compound, symmetry, case, method, remark, result
Ti2ZrHfO8, "Pm, monoclinic", uniaxially strained by +1% along [001], PET-OMAD-S (machine-learned potential), -, "E_strain 0.217 meV/atom; uniaxial stress (+ tensile, − compressive) 0.370 GPa"
HfZr2TiN4, Imm2, +0.75% biaxial strain in the (001) plane, PET-MAD-S 1.6 (machine-learned potential), -, E_strain 2.235 meV/atom; avg. in-plane stress (+ = tension) 4.191 GPa
ZnMnO2, "P3m1, trigonal", +3% biaxial (0001) strain at constant perpendicular cell length, rigid-ion Morse (force field), -, E_strain 16.95 meV/atom; avg. in-plane stress (+ = tension) 6.630 GPa
In4TeSeS2, P3m1, +1.5% biaxial strain in the (0001) plane, PBE+D3(BJ), -, E_strain 2.806 meV/atom; avg. in-plane stress (+ = tension) 1.000 GPa
Ta2O5, Cmmm, -3% uniaxial strain along [100], PBE, -, "E_strain 10.19 meV/atom; uniaxial stress (+ tensile, − compressive) -7.416 GPa"
In6TeS2Se3, -, "two-dimensional crystal, in-plane ε_xx = ε_yy = +2.4%", PBE, -, E_strain 7.613 meV/atom; avg. in-plane σ_2D (tension > 0) 1.373 N/m
Mo3WS2Te6, "Imm2, orthorhombic", uniaxially strained by -1.5% along [100], rev-vdW-DF2, -, "E_strain 2.513 meV/atom; uniaxial stress (+ tensile, − compressive) -2.241 GPa"
GeSb2Se2Te2, -, "two-dimensional crystal, uniaxial strain ε_xx = +1.5%, x ∥ shortest lattice vector", PET-MAD-S 1.6 (machine-learned potential), -, E_strain 0.979 meV/atom; uniaxial membrane stress (negative in compression) 0.975 N/m
Ti3Hf2CN4, "C2/m, monoclinic", ε_biax = +3% in the (100) plane, PET-OMat-S (machine-learned potential), -, E_strain 31.00 meV/atom; avg. in-plane stress (+ = tension) 14.56 GPa
Ge9Si, "R3m, rhombohedral", ε_biax = -1.5% in the (10-10) plane, PET-MAD-S 1.6 (machine-learned potential), -, E_strain 4.107 meV/atom; avg. in-plane stress (+ = tension) -2.018 GPa
RhCoAs, Pnma, "+3.6% uniaxial strain along [010], other dimensions held", PBE, doubtful, E_strain 13.44 meV/atom
Ge2Si3C3Sn2, "R3m, rhombohedral", ε_biax = -2% in the (0001) plane, LDA, -, E_strain 9.993 meV/atom; avg. in-plane stress (+ = tension) -5.197 GPa
ZrTiS4, "P3m1, trigonal", "+1.5% strain along [11-20], no Poisson relaxation", PET-MAD-S 1.6+D3(BJ) (machine-learned potential), -, "E_strain 1.893 meV/atom; uniaxial stress (+ tensile, − compressive) 1.910 GPa"
3R-MoSSe, "R3m, rhombohedral", ε_biax = -3% in the (0001) plane, optB88-vdW, -, E_strain 27.15 meV/atom; avg. in-plane stress (+ = tension) -7.614 GPa
HgCd3Te4, "Pm, monoclinic", uniaxially strained by +1.5% along [010], optB88-vdW, -, "E_strain 0.705 meV/atom; uniaxial stress (+ tensile, − compressive) 0.416 GPa"
Sn2TiS2Se4, "P3m1, trigonal", uniaxially strained by -1% along [11-20], LDA, -, "E_strain 0.829 meV/atom; uniaxial stress (+ tensile, − compressive) -1.202 GPa"